Within r2SCAN meta-GGA, a Na substitutional on Zr in monoclinic zirconium oxide (P21/c) (remark: this charge state isn't settled) is found to have a distance from the Na atom to its nearest neighbour, O (charge +1) of 2.05 Å, a displacement of the Na atom from the lattice site (charge +1) of 0.67 Å, a distance from the Na atom to its nearest neighbour, O (charge -1) of 2.19 Å and a displacement of the Na atom from the lattice site (charge -1) of 0.21 Å. Within r2SCAN meta-GGA, a Na substitutional on Al in YAG (yttrium aluminum garnet) (Ia-3d) (lattice site of multiplicity 16 and Wyckoff letter a, bonded to 6 O, bond lengths averaging 1.92 Å) is found to have a distance from the Na atom to its nearest neighbour, O (charge 0) of 2.08 Å, a displacement of the Na atom from the lattice site (charge 0) of 0.28 Å, a distance from the Na atom to its nearest neighbour, O (charge -1) of 2.18 Å, a displacement of the Na atom from the lattice site (charge -1) of 0.02 Å, a distance from the Na atom to its nearest neighbour, O (charge -2) of 2.19 Å and a displacement of the Na atom from the lattice site (charge -2) of 0.00 Å. Within DD-RSH-CAM, a Na substitutional on Y in C-type yttrium(III) oxide (lattice site of multiplicity 8 and Wyckoff letter a, bonded to 6 O, bond lengths averaging 2.28 Å) (remark: this charge state isn't settled) is found to have a distance from the Na atom to its nearest neighbour, O (charge +1) of 2.22 Å, a displacement of the Na atom from the lattice site (charge +1) of 0.55 Å, a distance from the Na atom to its nearest neighbour, O (charge -1) of 2.36 Å, a displacement of the Na atom from the lattice site (charge -1) of 0.17 Å, a distance from the Na atom to its nearest neighbour, O (charge -2) of 2.47 Å and a displacement of the Na atom from the lattice site (charge -2) of 0.02 Å. Na on Sn's site in rutile SnO2 (P42/mnm) was studied in r2SCAN meta-GGA, where its distance from the Na atom to its nearest neighbour, O (charge 0) equals 2.06 Å, its displacement of the Na atom from the lattice site (charge 0) equals 0.26 Å, its distance from the Na atom to its nearest neighbour, O (charge -1) equals 2.14 Å, its displacement of the Na atom from the lattice site (charge -1) equals 0.00 Å, its distance from the Na atom to its nearest neighbour, O (charge -2) equals 2.15 Å and its displacement of the Na atom from the lattice site (charge -2) equals 0.04 Å.